We ran r2SCAN on diffusion of interstitial B in AlAs (aluminum arsenide) (q = -1) and found that its energy barrier for migration in three dimensions is 0.43 eV.

We ran HSE06 on diffusion of interstitial Sn in AlN (aluminum nitride) (q = +4) (remark: r2SCAN's barrier changed by -0.40 eV from the smaller supercell to the larger, so it may not be converged in the cell's size; In r2SCAN a form with the displaced host atom further from the guest, or the host further rearranged, lies up to 0.5 eV below the lowest compact form; this method missed its lab check) and found that its migration barrier in the (0 0 1) plane is 2.67 eV.

We ran r2SCAN on diffusion of interstitial Mg in tetragonal strontium titanate in I4/mcm (q = +2) and found that its 3D migration energy barrier E<sub>m</sub> is 0.55 eV.

When Si migration by the interstitial mechanism in Ga2O3 in C2/m (β-phase, charge +4) is calculated with r2SCAN (remark: In r2SCAN a form with the displaced host atom further from the guest, or the host further rearranged, lies up to 0.2 eV below the lowest compact form), the migration barrier E<sub>m</sub> in the [0 0 1] direction is 1.32 eV, the upper bound on the migration barrier in the (1 0 0) plane is 2.55 eV and the upper bound to the energy barrier for migration in three dimensions is 2.88 eV.

We ran r2SCAN on Hf vacancy diffusion in polar orthorhombic hafnium oxide (q = -4) (remark: not checked against measurements) and found that its E<sub>mig</sub> for a single NN jump of 3.41 Å is 2.83 eV.

When Va<sub>In</sub>-mediated Ti<sub>In</sub> diffusion in bixbyite indium oxide in Ia-3 (q = -2) is calculated with r2SCAN (remark: The lowest form's or the saddle's largest moves, in the smaller cell and then in HSE06, add up to over 0.8 Å, so HSE06's value is less sure), the 3D migration energy barrier E<sub>m</sub> is 2.62 eV and the peak energy of the highest guest-atom jump is 2.62 eV.

We ran RPA+ on r²SCAN's orbitals on diffusion of interstitial B in Si (silicon) (q = +1) and found that its energy barrier for migration in three dimensions is 0.59 eV.

We ran r2SCAN on diffusion of interstitial Zr in hexagonal lanthanum oxide in P-3m1 (q = +2, unpaired electrons: 2) and found that its migration barrier in the (0 0 1) plane is 1.97 eV and its upper bound to the energy barrier for migration in three dimensions is 2.95 eV.

We ran RPA+ on r²SCAN's orbitals on Mn migration by the interstitial mechanism in BN (zinc-blende, charge 0, unpaired electrons: 1) (remark: If the spin changes on the way, to 3 unpaired electrons, the barrier in r2SCAN could be as low as 1.60 eV; If the spin changes on the way, to 3 unpaired electrons, the barrier in HSE06 could be as low as 1.38 eV; this method missed its lab check) and found that its energy barrier for migration in three dimensions is 2.22 eV.

When diffusion of interstitial O in Ge (germanium) (q = 0) is calculated with HSE06 (remark: At the highest saddle the closed shell isn't the lowest electronic state), the energy barrier for migration in three dimensions is 2.25 eV.

We ran r2SCAN on diffusion of interstitial Au in ordered zinc-blende Si<sub>0.5</sub>Ge<sub>0.5</sub> in F-43m (q = -1) and found that its 3D migration energy barrier E<sub>m</sub> is 0.65 eV.

We ran HSE06 on diffusion of interstitial Li in corundum alumina (q = +1) (remark: this method missed its lab check) and found that its migration barrier in the (0 0 1) plane is 2.50 eV.